Within HSE06 (relaxed in HSE06), one F atom replacing one O atom in a-InGaZnO4 at a reduced density of 5.24 g/cm³ (at an O site originally bonded to Ga at 1.86 Å, Ga at 1.90 Å, Zn at 2.03 Å, Zn at 2.27 Å, Fermi level at the conduction band minimum, against ½F2 and ½O2) (remark: a learned potential made the glass; not checked against measurements; one site in one model; the ion has left its site, so it's more like an interstitial near a neutral vacancy) is found to have a formation energy at charge -1 of 0.53 eV.

Within HSE06-D3(BJ)//r²SCAN+rVV10, the etch step (*Si)2(*SiH)SiH + H(g) → (*Si)(*SiH)SiH2 + *Si (H• breaking the Si-Si back bond; doped with P; P in place of a subsurface Si, two bonds from the site) on H-terminated Si(100)-(2×1) (one H per dimer atom) (1.18 nm² cell) (remark: not checked against measurements; a state is metallic, and so sensitive to the k-mesh; for very heavy doping, and the dopant's effect is uncertain by about 0.1 eV; its electronic state is in doubt) is found to have a reaction energy from separated reactants to product of -1.78 eV.

The reaction O-H* + HfCl4 → O-HfCl3* + HCl at a full inhibitor layer of acetic acid (bound by AcOH + OH* → C2H3O2* + H2O; 6.7 per nm²), less one molecule per cell, on amorphous HfO2 with 6.7 OH/nm² (1.19 nm² cell, gas at 10 Pa) was studied in transition-state theory on optB88-vdW//r²SCAN+rVV10 (remark: not checked against measurements; from a constrained structure, not a true saddle; one patch of a glass that a learned potential made; with estimated vibrations), where its log10 of the net rate per site in s⁻¹ at 150 °C, for this reaction in the absence of competing ones equals -6.9, its log10 of the net rate per site in s⁻¹ at 250 °C, for this reaction in the absence of competing ones equals -3.1 and its log10 of the net rate per site in s⁻¹ at 350 °C, for this reaction in the absence of competing ones equals -1.4.

Within r²SCAN+rVV10, wurtzite AlN co-doped with Be (4.17% of cation sites) and Hf (4.17% of cation sites) (stress-free, one quasi-random Al44Be2Hf2N48 cell) (remark: not checked against measurements) is found to have an a lattice parameter of 3.116 Å and a c-axis length of 4.967 Å.

Within r²SCAN+rVV10, one Kr atom in phosphosilicate glass (PSG) with P:Si = 1:8 (Si32P4O74 model) (at one cell's lowest site, centred 2.78 Å from the nearest atom of the undisturbed glass, closest contact Kr to O 2.93 Å, at rest) (remark: the glass is a bond-switching model) is found to have a harmonic vibrational frequency of the guest's highest mode with the glass atoms frozen of 110 cm⁻¹, a harmonic wavenumber ν̃ of the 2nd highest guest mode in a rigid glass matrix of 80 cm⁻¹ and a 3rd highest harmonic frequency of the guest (host atoms fixed) of 40 cm⁻¹.

The reaction C2H4(g) → C2H4* (addition to dangling bonds; one C atom bonds to each site) at two neighbouring atoms of a step's edge (bare C and bare C) on 4H-polytype SiC, (0001) surface with bilayer steps, remaining dangling bonds terminated by H (2.62 nm² cell) was studied in RPBE//r²SCAN+rVV10 (remark: r2SCAN+rVV10 missed its lab check on barriers; a spin crossing wasn't calculated; a structure isn't fully relaxed; its electronic state is in doubt), where its Ea (relative to the adsorbed state) equals 0.56 eV, its ETS relative to separated reactants equals 0.71 eV, its barrier for the reverse reaction equals 3.00 eV and its overall activation energy, largest rise from any state to a later one equals 0.71 eV.

Within transition-state theory on r²SCAN+rVV10, the reaction O-H* + HfCl4 → O-HfCl3* + HCl on β-Si3N4(0001) with 6.0 OH/nm² and 6.0 NH/nm² (1.50 nm² cell, gas at 10 Pa) (remark: this method missed its lab check on sticking probabilities; a lower path may exist; the slab has a lower form) is found to have a base-10 logarithm of the reverse rate coefficient in s⁻¹ at 250 °C of 8.3 and a log10 of the reactive sticking coefficient at 250 °C of -6.5.

Within rev-vdW-DF2, solid Al(C4H10NO)(tBu)2 (C4H10NO has SMILES CNCCC[O-]) (molecular crystal, space group Pbcn, 8 formula units per primitive cell, hypothetical packing copied from the Ga analogue) is found to have a d_avg(Al–O) of 1.789 Å, a d_avg(Al–C) of 2.023 Å, a d_avg(Al–N) of 2.046 Å, a min. intermol. O-H dist. of 2.03 Å, a min. intermol. C-H dist. of 2.57 Å and a nearest H–H distance between neighbouring molecules of 2.02 Å.

The band of the Si-O stretch of OH bonded to Si (mixed with the motion of the slab's own bonds; one mode per cell) at the reacting site after the step Mo(CO)6 → Mo(CO)5* + CO on α-cristobalite SiO2(101) slab bearing 4.9 single silanols (≡Si-OH) per square nanometer of surface (1.6 nm² cell) was studied in rev-vdW-DF2 (remark: such values missed their lab check in r2SCAN+rVV10; the product may have lower forms), where its harmonic normal-mode frequency equals 936 cm⁻¹.

Ge on As's site in cubic BAs (space group F-43m) (charge -1) was studied in r2SCAN, where its distance between Ge and its 4 nearest B neighbours equals 2.08 Å and its Ge–B bond-stretching force constant (4 nearest B neighbours) equals 8.9 eV/Å².

Aluminum diffusion via vacancies in ZrN (space group Fm-3m, cubic) (on Zr's site, paired with a vacancy of Zr) was studied in PBEsol on r²SCAN geometries (remark: the same calculation in r2SCAN missed its lab check), where its extrinsic diffusion activation energy (fixed vacancy concentration) equals 3.90 eV.

Within r²SCAN on r²SCAN+rVV10 geometries, a Cl atom (bonded to Nb, and to Ru of the surface; one of 4 alike) of intact adsorbed NbCl5 on pristine RuAl (110) facet (coverage 1.00 per nm²) (remark: at best metastable, as a reacted form is lower) is found to have a Cl Bader charge (ground state) of -0.52 e, a q_Bader(Cl) with the core hole (hole charge included) of -0.03 e and an extra electrons in the adsorbate's Bader volumes with the core hole relative to the ground state (overestimate of charge transfer) of 0.71.

A suspended 0.63 nm diameter [110]-oriented nanowire of Nb (space group Im-3m, cubic) (8 atoms per repeat) was studied in r2SCAN, where its DOS at EF equals 0.698 states/(eV atom).

Within RPBE, a single Cu adatom on Ru(0001) with Sn in a quarter of its top layer (remark: not checked against measurements; the added element's arrangement is assumed) is found to have a surface migration energy by the hopping mechanism, easiest direction of 0.515 eV.

the gas-phase reaction [ZnMeI]2 → 2 ZnMeI was studied in ωB97M(2)//PBE0-D3(BJ) (remark: not checked against measurements), where its dissociation enthalpy at 298 K equals 50.8 kJ mol⁻¹.

Within transition-state theory on r²SCAN+rVV10, the reaction Si2H6(g) → SiH3* + SiH3* (dissociative adsorption) at two bonded surface atoms (bare Ge and bare Ge) on otherwise H-terminated Si(110) (1.25 nm² cell) (remark: this method missed its lab check on barriers) is found to have a log10(k/s⁻¹) from the adsorbed state at 800 °C of 8.2 and a log10(k/s⁻¹) from the adsorbed state at 1000 °C of 8.8.

Within ωB97M-V//ωB97X-D3(BJ), the gas-phase dissociation C6H5F⁺ → C6H4F (SMILES Fc1[c]cccc1) + H⁺ (parent molecule: fluorobenzene) (remark: not checked against measurements) is found to have an energy change on dissociation at 0 K of 9.39 eV.

An O atom (bonded to 4 In; 3.93 Å from the defect) at interstitial H (charge -1; as a hydroxyl; nearest metals In at 2.6 Å, In at 2.7 Å, In at 2.8 Å, In at 2.9 Å and In at 3.1 Å) in amorphous In-Ga oxide (In:Ga = 3:1) was studied in LAK on r²SCAN geometries (remark: such values missed their lab check; a learned potential made the glass; it may ionize in a larger cell; metals trap two of the electrons, and in HSE06 such forms are almost never as stable as charge +1; the sign means little, as η is near 1), where its C_Q(¹⁷O) equals 1.71 MHz.

Within r2SCAN, a Ga vacancy with added 2 H near the interface of amorphous SiO2 on amorphous InGaZnO4 (model 2) (2.4 Å into the amorphous InGaZnO4 from interface 1) (remark: one site in one model; a metastable level in HSE06; the defect moves or rebonds away from this site; includes a wider rearrangement of the stack; the same calculation in HSE06 missed its lab check) is found to have a (+3/+2) charge transition level above the VBM of amorphous InGaZnO4 of 0.22 eV, a (+2/+1) charge transition level above the VBM of amorphous InGaZnO4 of 0.24 eV and a (+1/0) charge transition level above the VBM of amorphous InGaZnO4 of 0.99 eV.

Within rev-vdW-DF2//r²SCAN+rVV10, HNEtMe adsorbed on amorphous Al2O3 with 7.2 OH per nm² (coverage 0.90 per nm², intact) (remark: not checked against measurements; one small patch, and a learned potential made the glass; the surface is metastable, as it has a lower form) is found to have an energy of adsorption, negative when adsorption is favorable of -1.38 eV.

Within r2SCAN, Hf0.5Zr0.5O2 (polar orthorhombic Pca2₁) doped with Ga on 12.5% of the cation sublattice and charge-balanced by vacancies on 3.12% of O sites (stress-free, one quasi-random Hf14Zr14Ga4O62 cell, uniform polarization reversal with oxygen crossing the cation planes, through Pbcm) (remark: the same calculation in r2SCAN+rVV10 missed its lab check; includes an atom's hop to another site; real films switch at far lower fields) is found to have an Ec,int from the path's maximum slope, forward direction of 17.4 MV/cm and a theoretical intrinsic coercivity from the steepest slope of the polarization-reversal path, backward of 13.4 MV/cm.

the gas-phase dissociative ionization e⁻ + MoCl(PMe3)2 → MoCl(PMe3) + PMe3⁺ + 2 e⁻ was studied in r²SCAN-D4//ωB97X-D3(BJ) (remark: not checked against measurements), where its thermodynamic energy threshold E_thr at 0 K equals 8.44 eV.

Within LDA, ZrO2 with the monoclinic P21/c structure, Ni acceptors on 3.12% of the cation sublattice, O-site vacancies (1.56%) providing charge compensation (stress-free, one quasi-random Zr31NiO63 cell) is found to have a direction-averaged clamped-strain static permittivity of 19.3, a lowest principal static κ at fixed strain of 16.1, an intermediate principal value of the clamped static dielectric tensor of 20.0 and an ε_max^S (static, largest principal value) of 21.6.

Within r2SCAN, an In atom (neighbours O at 2.09, 2.12, 2.15, 2.20 and 2.32 Å; nearest metal Zn at 2.86 Å; 3.5 Å from the defect) at interstitial H (charge +1; as a hydroxyl; nearest metals Zn at 2.3 Å, Zn at 2.5 Å, Zn at 2.5 Å, In at 2.6 Å and In at 2.7 Å) in amorphous In-Ga-Zn oxide (In:Ga:Zn = 3:1:2) (remark: not checked against measurements; a learned potential made the glass; without the cell's charged background, about 0.2 eV higher per unit of positive charge; with the core hole its sign may differ) is found to have an In 1s binding energy shift in the initial-state approximation, relative to the In mean in the pristine film of 0.27 eV and a ΔEB(In 1s, initial state) with respect to the same site in the defect-free cell of -0.27 eV.